{"formula": "RhAl", "sg": "Pm-3m", "case": "dissolved Pt, rich limits set by the pure elements or spontaneous vacancies, ignoring other compounds", "xc": "PBEsol on r2SCAN geometries", "remark": "the same calculation in r2SCAN missed its lab check; this route is in doubt", "equilibrium activation energy of diffusion by Rh vacancies, from its most stable site (Rh-rich) [eV]": 5.75, "equilibrium activation energy of diffusion by Al vacancies, from its most stable site (Rh-rich) [eV]": 2.68, "equilibrium activation energy of diffusion by Rh vacancies, from its most stable site (Al-rich) [eV]": 3.36, "equilibrium activation energy of diffusion by Al vacancies, from its most stable site (Al-rich) [eV]": 8.02}